First-principles data

## ordered Ba0.5Ca0.5Au (P4/mmm), (110)-oriented surface, 8.0 Å thick
GGA-PBEsol results
calculated band-gap energy: 0.0 eV

## In2Ga2PAs3 (Amm2), Ti on the In site, 1 of 8 replaced
r2SCAN meta-GGA results
net spin magnetisation per cell: 1 μ_B
maximum local spin moment: 0.828 μ_B

## Mg-Y-Cu-Ga compound Mg3Y3Cu2Ga (P-62m)
PET-OMat-S (machine-learned potential) results
enthalpy of formation: -0.3 eV/atom

## Mg5Au3 (I4/mcm), (100) surface, 10.6 Å film
r2SCAN+SOC results
calculated band-gap energy: 0.0 eV

## K2TiAs2 (Ibam), Nb substituting for Ti, 1 in 6
HSE12 results
calculated energy separation between the highest filled and lowest empty states: 0.638 eV
net spin magnetisation per cell: 1 μ_B
maximum local spin moment: 0.413 μ_B

## barium magnesium oxide BaMg2O3 (Immm)
HSE06 hybrid DFT results
enthalpy of formation: -2.7 eV/atom

## Mg-Pd-Ga-Al compound Mg3PdGa2Al3 (P31m)
r2SCAN meta-GGA results
cell length a: 6.825 Å
unit-cell edge length c: 3.939 Å

## lithium thallium chloride Li2TlCl3 (Immm), (010)-oriented surface, 5.1 Å thick
GGA-PBEsol results
conduction band minimum below the vacuum level: 2.4 eV

## copper mercury indium sulfide Cu2HgIn2S5 (Cm), (010)-oriented surface, 3.9 Å thick
HISS results
remark: doubtful: it includes the strain energy of another functional's geometry
surface energy γ: 0.4 J/m²

## In7GaP2As6 (Pmm2), neutral As vacancy (site 3 of 4), 32-atom cell
r2SCAN meta-GGA results
mean outward displacement of first-shell atoms from the defect site: -0.160 Å
largest displacement magnitude among host-lattice atoms: 0.655 Å

## barium ruthenium zinc nitride Ba2RuZnN (P4/mmm), C on the N site, 1 of 6 replaced
r2SCAN meta-GGA results
cell length a: 5.756 Å
unit-cell edge length c: 3.829 Å
doped-site bond distance d_avg, averaged over the 2 nearest neighbours: 1.912 Å
relative change in mean atomic volume: 0.843 %

## NiAuSn2 (Pmmn), (100) surface, 7.7 Å film
HSE06 hybrid DFT results
work function Φ: 4.4 eV

## MgSb2P2O10 (P1), Ge on the P site (site 1 of 2), 1 of 6 replaced
DFT-LDA results
net spin magnetisation per cell: 1 μ_B
maximum local spin moment: 0.410 μ_B

## iron cobalt boride FeCo3B4 (Pm), neutral missing Co atom (site 2 of 3), cell size N_atoms = 32
r2SCAN meta-GGA results
mean outward displacement of first-shell atoms from the defect site: -0.010 Å
largest displacement magnitude among host-lattice atoms: 0.065 Å

## mercury antimonide HgSb2 (P-3m1), Bi on the Sb site, Bi doping level: 8.33%
optB88-vdW results
D(E) averaged from about 0.4 eV below to about 0.4 eV above E_F: 0.336 states/eV per atom

## calcium copper nickel arsenide Ca3Cu2Ni2As4 (P-3m1), Hf on the Ca site (next to 6 As and 6 Cu), 1 of 9 replaced
BEEF-vdW results
remark: doubtful: it includes the strain energy of another functional's geometry
energy of substitution: 1.7 eV

## AgAl2Te4 (P-42m), neutral N interstitial, 28-atom cell
mBEEF results
D(E) averaged from about 0.4 eV below to about 0.4 eV above E_F: 0.344 states/eV per atom

## InSbTe2 (R3m), (11-20) surface, 6.4 Å film
GGA-PBEsol results
surface energy γ: 0.4 J/m²

## Ta-Nb-W-Co compound TaNbW2Co8 (P3m1), neutral missing Co atom (site 2 of 4), cell size N_atoms = 36
r2SCAN meta-GGA results
D(E) averaged from about 0.4 eV below to about 0.4 eV above E_F: 1.044 states/eV per atom
spin polarization near the Fermi level: -28.61 %
net spin magnetisation per cell: 39.8 μ_B
maximum local spin moment: 1.752 μ_B

## U-Pd-Sn compound UPdSn (P6_3/mmc), (10-10)-oriented surface, 8.5 Å thick
PBEsol+D3(BJ) results
remark: doubtful: it includes the strain energy of another functional's geometry
surface energy γ: 2.1 J/m²

## iron(II) diphosphate (P2_1/c), (010)-oriented surface, 9.8 Å thick
r2SCAN+rVV10 results
conduction band minimum below the vacuum level: 3.5 eV

## Ag3AsS4 (Pmn21), (100) surface, 7.7 Å film
HSE06 hybrid DFT results
conduction band minimum below the vacuum level: 3.8 eV

## cobalt tungsten silicide Co2WSi3 (P-4m2), Nb on the W site, 1 of 4 replaced
HSE06 hybrid DFT results
calculated maximum bandgap in the neighbourhood of the Fermi energy: 0.581 eV
calculated energy separation between the highest filled and lowest empty states: 0.000 eV

## vanadium gallium nitride V3Ga2N (P4_132), C on the N site, 1 of 4 replaced
PBEsol+DMFT results
highest long-lived on-site d-electron moment in the paramagnetic (PM) phase: 0.240 μ_B
max. instantaneous d moment: 1.845 μ_B

## SrCaAg2As2 (P-3m1)
HSE06 hybrid DFT results
remark: doubtful: it includes the strain energy of another functional's geometry
enthalpy of formation: -0.9 eV/atom

## Au-In compound Au8In (I4/mmm)
HISS results
D(E) averaged from about 0.4 eV below to about 0.4 eV above E_F: 0.248 states/eV per atom

## Sc-Au-In compound Sc5Au4In (P4/mmm), (110)-oriented surface, 9.5 Å thick
HSE06 hybrid DFT results
calculated band-gap energy: 0.0 eV

## V-Ir-Co-Al compound VIrCoAl (F-43m)
r2SCAN+rVV10 results
D(E) averaged from about 0.4 eV below to about 0.4 eV above E_F: 0.387 states/eV per atom
maximum local spin moment: 1.574 μ_B

## rock-salt lead monoselenide (Fm-3m), Ta on the Pb site, 1 of 16 replaced
MS-PBEl results
remark: doubtful: it includes the strain energy of another functional's geometry
energy of substitution: 2.6 eV

## Hf-Fe-Cu compound Hf2FeCu (Fm-3m)
PBEsol+DMFT results
highest long-lived on-site d-electron moment in the paramagnetic (PM) phase: 0.433 μ_B
max. instantaneous d moment: 1.758 μ_B
mass enhancement m*/m: 1.344

## Ti5C3P2 (R-3m), neutral missing Ti atom (site 3 of 3), cell size N_atoms = 40
GGA-PBEsol results
D(E) averaged from about 0.4 eV below to about 0.4 eV above E_F: 0.424 states/eV per atom

## ordered GeTe0.5S1.5 (C2)
GGA-PBEsol results
G_VRH: 11.74 GPa
Young's modulus (Voigt–Reuss–Hill average): 29.22 GPa
highest zone-center phonon frequency of the computed cell: 379.6 1/cm
mixing enthalpy with respect to I-42d GeS2 and I-42d GeTe2: 14.66 meV/atom
Poisson's ratio (Hill): 0.245
polycrystalline longitudinal sound velocity: 2.987 km s⁻¹